Simulation summary

We ran r²SCAN on AlCd2AgO4(100) surface [#121] (5.1 Å thick layer) and found that its ionization energy is 6.36 eV. When the (001) surface of Mg2GeO4 [Fddd] (13.5 Å film) is calculated with PBEsol, the ionization energy is 6.78 eV. We ran r²SCAN on the (010) surface of SnSi3 [Imm2] (19.8 Å film, hydrogen-capped) and found that its ionization energy is 4.38 eV. We ran PBEsol on a 2D form of PtSn2S6 and found that its ionization energy is 6.29 eV. When the (110) surface of antifluorite Li2S [Fm-3m] (4.0 Å film) is calculated with r²SCAN, the ionization energy is 5.47 eV. We ran r²SCAN on the (101) surface of Ca3W2N6 [I4/mmm] (3.8 Å film) and found that its ionization energy is 4.80 eV. When TcKRb2O4(100) surface [#82] (15.8 Å thick layer) is calculated with SCAN+rVV10, the ionization energy is 2.97 eV. When lithium hexafluorogermanate(101) surface [#136] (8.1 Å thick layer) is calculated with PBEsol, the ionization energy is 8.89 eV. We ran PBEsol on Hg5BeTe6(010) surface [#8] (13.5 Å thick layer) and found that its ionization energy is 4.89 eV. We ran PBEsol on potassium manganese trichloride(100) surface [#127] (10.3 Å thick layer) (remark: not the ground state) and found that its ionization energy is 5.16 eV. We ran PBEsol on Pb2MgS3(100) surface [#71] (7.9 Å thick layer) and found that its ionization energy is 4.57 eV. We ran r²SCAN+D3(BJ) on AlYCO(11-20) surface [#186] (3.4 Å thick layer) and found that its ionization energy is 3.60 eV. We ran HSE06 on Ti2HfGeO8(001) surface [#71] (9.8 Å thick layer) and found that its ionization energy is 8.05 eV. We ran TM on the (001) surface of ScGaO3 [C2/c] (5.3 Å film) and found that its ionization energy is 6.30 eV. We ran r²SCAN+rVV10 on the (100) surface of YTaO4 [Pmn21] (3.5 Å film) and found that its ionization energy is 6.09 eV. We ran HSE06 on RuSeTe(001) surface [#198] (9.2 Å thick layer) and found that its ionization energy is 5.30 eV.